Simulation summary

PBEsol run on In₄NAs₃ (Amm2) (remark: without LO-TO splitting) finished: highest zone-center phonon = 434 cm-1
GFN1-xTB (tight binding) run on ordered Sn₀.₁₂₅Si₀.₈₇₅ (R3), under biaxial strain of +1.5% in the (0001) plane finished: volume = 20.9 Å³/atom